rev-vdW-DF2 run on the reaction CH2NH2* → CH2* + NH2* on Mo(111) (remark: this method missed its lab check) finished: activation barrier from the adsorbed reactant = 0.85 eV
RPBE//rev-vdW-DF2 run on the reaction AlH(CH3)2Cl* → Al(CH3)2Cl* + H* on Al/Co-terminated CoAl(110) (remark: the barrier may be too low, as DFT didn't follow the whole path) finished: activation barrier from the adsorbed reactant = 0.30 eV
optB88-vdW//rev-vdW-DF2 run on surface reaction cyclo[C(C(C)(CH₃))CHCHC(CH₃)CHCH](a) → cyclo[C(C(C)(CH₃))CHCHC(CH₂)CHCH](a) + H(a) on the Ru(0001) facet (remark: the same calculation in rev-vdW-DF2 missed its lab check) finished: activation barrier from the adsorbed reactant = 0.62 eV
RPBE//rev-vdW-DF2 run on reaction Co(iPr-amd)2* → Co(CH3CH(CH3)NC(CH2)NCH(CH3)CH3)(iPr-amd)* + H* on Si-terminated CoSi2(111) precovered with 5.4 Cl per nm², 1.49 nm² cell, iPr-amd: N,N'-diisopropylacetamidinate (remark: includes a transfer of charge that depends on the cell, and is probably overstated; may be bound too weakly, as this method favours another spin) finished: activation barrier from the adsorbed reactant = 2.06 eV
optB88-vdW//rev-vdW-DF2 run on the reaction C2H2* → 2 CH* on Al/Ni-terminated NiAl(110) (remark: the same calculation in rev-vdW-DF2 missed its lab check) finished: activation barrier from the adsorbed reactant = 1.46 eV, energy of the transition state relative to the gas-phase reactant = -0.60 eV
rev-vdW-DF2 run on reaction MoCp2* → Mo(cyclo[CCHCHCHCH])(Cp)* + H* on Mo/N-terminated β-Mo2N(001) (remark: this method missed its lab check) finished: activation barrier from the adsorbed reactant = 0.22 eV
RPBE//rev-vdW-DF2 run on the reaction cyclo[C(CH2CH3)(O)CHCCHCH]* → CH3CH2C(O)CHCCHCH* on Ir(211) finished: activation barrier from the adsorbed reactant = 0.85 eV
RPBE//rev-vdW-DF2 run on the reaction CH3* → CH2* + H* on Si-terminated tetragonal MoSi2(112) (remark: the surface itself rearranges) finished: activation barrier from the adsorbed reactant = 1.73 eV
optB88-vdW//rev-vdW-DF2 run on dissociation of adsorbed CH₃NC to adsorbed CH₂NC and H on Sc/Si-terminated ScSi(010) (unit cell with c < a < b) (remark: the same calculation in rev-vdW-DF2 missed its lab check) finished: activation barrier from the adsorbed reactant = 1.02 eV
optB88-vdW//rev-vdW-DF2 run on the reaction Ti(NH)Br2* → Ti(HBr)NBr* on N/Ti-terminated TiN(100) (remark: the same calculation in rev-vdW-DF2 missed its lab check) finished: activation barrier from the adsorbed reactant = 2.96 eV
optB88-vdW//rev-vdW-DF2 run on CH₂CHCHC(ads) → CHCHCHC(ads) + H(ads) on the Rh(211) surface (remark: the same calculation in rev-vdW-DF2 missed its lab check) finished: activation barrier from the adsorbed reactant = 0.73 eV
optB88-vdW//rev-vdW-DF2 run on reaction Ti(CH3NCH2)* → Ti* + CH3NCH2* on Al-terminated γ-TiAl(110) (remark: the same calculation in rev-vdW-DF2 missed its lab check; the surface itself rearranges; a much lower path may exist) finished: activation barrier from the adsorbed reactant = 1.69 eV
r²SCAN+rVV10//rev-vdW-DF2 run on splitting of cyclo[CH₂CH₂CH₂CH₂CH₂CH₂CHCH] into cyclo[CH₂CH₂CH₂CHCH₂CH₂CHCH] and atomic hydrogen on silicon-terminated IrSi(011) (all species adsorbed, axes b < a < c) (remark: the same calculation in rev-vdW-DF2 missed its lab check) finished: activation barrier from the adsorbed reactant = 1.79 eV, energy of the transition state relative to the gas-phase reactant = 0.08 eV
rev-vdW-DF2 run on the reaction SiFI2* → SiFI* + I* on Si-terminated C54-TiSi2(111) (remark: this method missed its lab check) finished: activation barrier from the adsorbed reactant = 0.09 eV
optB88-vdW//rev-vdW-DF2 run on the reaction CCN* → C2* + N* on Ru/Si-terminated CsCl-type RuSi(110) (remark: the same calculation in rev-vdW-DF2 missed its lab check; a much lower path may exist) finished: activation barrier from the adsorbed reactant = 2.09 eV
rev-vdW-DF2 run on *CH₃ → *CH₂ + *H on NiSi₂(111) (Si-terminated) (remark: this method missed its lab check) finished: activation barrier from the adsorbed reactant = 1.88 eV
RPBE//rev-vdW-DF2 run on C–O bond scission of adsorbed CO to C* and O* on Pt(111) finished: activation barrier from the adsorbed reactant = 3.86 eV, energy of the transition state relative to the gas-phase reactant = 2.45 eV
rev-vdW-DF2 run on reaction Ni(dmap)2* → Ni(CH3N(CH2)CH2CH(CH3)O)(dmap)* + H* on Ni(111), dmap: 1-dimethylamino-2-propoxide (remark: this method missed its lab check) finished: activation barrier from the adsorbed reactant = 0.81 eV, energy of the transition state relative to the gas-phase reactant = -1.47 eV
rev-vdW-DF2 run on Al(C₂H₅)₂F(ads) → Al(C₂H₅)F(ads) + C₂H₅(ads) on mixed-terminated (Al/Ir) IrAl(110) (remark: this method missed its lab check) finished: activation barrier from the adsorbed reactant = 0.15 eV, energy of the transition state relative to the gas-phase reactant = -2.11 eV
rev-vdW-DF2 run on SiCl₃(ads) → SiCl₂(ads) + Cl(ads) on the Co(0001) surface (remark: this method missed its lab check) finished: activation barrier from the adsorbed reactant = 0.07 eV
RPBE//rev-vdW-DF2 run on CH₃C(CH₂)O(ads) → CH₃C(CH)O(ads) + H(ads) on the Cu(111) surface finished: activation barrier from the adsorbed reactant = 1.14 eV
RPBE//rev-vdW-DF2 run on NH₂NH* → NHNH* + H* on the N-terminated ε-TaN(101̄1) surface finished: activation barrier from the adsorbed reactant = 0.56 eV